r2SCAN ΔSCF gives a Zn atom (neighbours O at 1.91, 2.09 and 2.09 Å; H at 1.60 Å; nearest metal Ga at 2.82 Å; 1.6 Å from the defect) at an O vacancy holding one H (charge -1; as H on metal; the missing O was bonded to 2 In and 1 Zn; nearest metals In at 1.8 Å, In at 1.8 Å, Zn at 2.0 Å, Ga at 3.0 Å and Ga at 3.4 Å) in amorphous InGaZnO4 (cooled at 3 K/ps) (remark: not checked against measurements; a learned potential made the glass; metals trap two of the electrons, and in HSE06 such forms are almost never as stable as charge +1; without the cell's charged background, about 0.2 eV higher per unit of positive charge) a ΔBE(Zn 2p) relative to the Zn mean in the defect-free film of 0.27 eV.